First-principles data

r2SCAN+rVV10 predicts that orthorhombic SnLa₄SbN [Cmcm, #63] has a N 2p projected DOS at the Fermi level (states/eV per N atom) of 0.059. r2SCAN gives monoclinic Au₅Pt₃Ba₁₆ [Cm, #8] a Ba 5d projected DOS at the Fermi level (states/eV per Ba atom) of 0.52, a Pt 5d projected DOS at the Fermi level (states/eV per Pt atom) of 0.039 and an Au 5d projected DOS at the Fermi level (states/eV per Au atom) of 0.016. r2SCAN predicts that tetragonal SnMg₂LaGe [I4mm, #107] has a La 5d projected DOS at the Fermi level (states/eV per La atom) of 0.95, a La 4f projected DOS at the Fermi level (states/eV per La atom) of 0.14, a Sn 5s projected DOS at the Fermi level (states/eV per Sn atom) of 0.060, a Sn 5p projected DOS at the Fermi level (states/eV per Sn atom) of 0.42, a Ge 4s projected DOS at the Fermi level (states/eV per Ge atom) of 0.060 and a Ge 4p projected DOS at the Fermi level (states/eV per Ge atom) of 0.39. r2SCAN predicts that orthorhombic TlNi₂Y [Pmma, #51] has an Y 4d projected DOS at the Fermi level (states/eV per Y atom) of 0.51, a Ni 3d projected DOS at the Fermi level (states/eV per Ni atom) of 0.73, a Tl 6s projected DOS at the Fermi level (states/eV per Tl atom) of 0.044 and a Tl 6p projected DOS at the Fermi level (states/eV per Tl atom) of 0.44. r2SCAN+rVV10 gives orthorhombic SnPb₂GeS₅ [Cmc2₁, #36] a S 3p projected DOS at the Fermi level (states/eV per S atom) of 0.039. r2SCAN predicts that Au4InBi [F-43m] has an Au 5d projected DOS at the Fermi level (states/eV per Au atom) of 0.079, an In 5s projected DOS at the Fermi level (states/eV per In atom) of 0.16, an In 5p projected DOS at the Fermi level (states/eV per In atom) of 0.29, a Bi 6s projected DOS at the Fermi level (states/eV per Bi atom) of 0.043 and a Bi 6p projected DOS at the Fermi level (states/eV per Bi atom) of 0.62. r2SCAN gives Sc3PdPt2 [P4/mmm] a Sc 3d projected DOS at the Fermi level (states/eV per Sc atom) of 0.56, a Pd 4d projected DOS at the Fermi level (states/eV per Pd atom) of 0.21 and a Pt 5d projected DOS at the Fermi level (states/eV per Pt atom) of 0.23. r2SCAN predicts that monoclinic AuPd₆As [C2/m, #12] has a Pd 4d projected DOS at the Fermi level (states/eV per Pd atom) of 0.49, an Au 5d projected DOS at the Fermi level (states/eV per Au atom) of 0.14, an As 4s projected DOS at the Fermi level (states/eV per As atom) of 0.11 and an As 4p projected DOS at the Fermi level (states/eV per As atom) of 0.36. r2SCAN gives tetragonal Rh₄TaSc₃ [P4/mmm, #123] a Sc 3d projected DOS at the Fermi level (states/eV per Sc atom) of 0.29, a Ta 5d projected DOS at the Fermi level (states/eV per Ta atom) of 1.25 and a Rh 4d projected DOS at the Fermi level (states/eV per Rh atom) of 0.45. r2SCAN predicts that orthorhombic Sn₂Al₂Y₃ [Immm, #71] has an Y 4d projected DOS at the Fermi level (states/eV per Y atom) of 1.01, an Al 3p projected DOS at the Fermi level (states/eV per Al atom) of 0.25, a Sn 5s projected DOS at the Fermi level (states/eV per Sn atom) of 0.009 and a Sn 5p projected DOS at the Fermi level (states/eV per Sn atom) of 0.16. r2SCAN gives hexagonal Ga₂Pd₃Ba [P6/mmm, #191] a Ba 5d projected DOS at the Fermi level (states/eV per Ba atom) of 0.17, a Pd 4d projected DOS at the Fermi level (states/eV per Pd atom) of 0.13, a Ga 4s projected DOS at the Fermi level (states/eV per Ga atom) of 0.046 and a Ga 4p projected DOS at the Fermi level (states/eV per Ga atom) of 0.28. r2SCAN gives LaMn2Ni3 [P6/mmm] a La 5d projected DOS at the Fermi level (states/eV per La atom) of 0.43, a La 4f projected DOS at the Fermi level (states/eV per La atom) of 0.079, a Mn 3d projected DOS at the Fermi level (states/eV per Mn atom) of 0.29 and a Ni 3d projected DOS at the Fermi level (states/eV per Ni atom) of 0.36. r2SCAN predicts that triclinic Zr₅Hf₂Sc₅ [P1̄, #2] has a Sc 3d projected DOS at the Fermi level (states/eV per Sc atom) of 0.79, a Hf 5d projected DOS at the Fermi level (states/eV per Hf atom) of 1.01 and a Zr 4d projected DOS at the Fermi level (states/eV per Zr atom) of 0.97. r2SCAN predicts that monoclinic PtCd₂Li₃O₆ [C2/m, #12] has a Cd 4d projected DOS at the Fermi level (states/eV per Cd atom) of 0.051, a Pt 5d projected DOS at the Fermi level (states/eV per Pt atom) of 1.45 and an O 2p projected DOS at the Fermi level (states/eV per O atom) of 0.42. r2SCAN+rVV10 predicts that BaSrAs4 [Pm] has a Ba 5d projected DOS at the Fermi level (states/eV per Ba atom) of 0.039, a Sr 4d projected DOS at the Fermi level (states/eV per Sr atom) of 0.026, an As 4s projected DOS at the Fermi level (states/eV per As atom) of 0.008 and an As 4p projected DOS at the Fermi level (states/eV per As atom) of 0.067. r2SCAN gives MnRhZn2 [I4/mmm] a Mn 3d projected DOS at the Fermi level (states/eV per Mn atom) of 0.22, a Rh 4d projected DOS at the Fermi level (states/eV per Rh atom) of 0.36 and a Zn 3d projected DOS at the Fermi level (states/eV per Zn atom) of 0.008.